compound  symmetry  system  measured  method  calculated band gap [eV]
magnesium germanium diphosphide  P-4m2  -1% uniaxial strain along [100]  unstrained MgGeP2 (sphalerite, F-43m): band gap = 2.0 eV  DFT-HSE06  0.99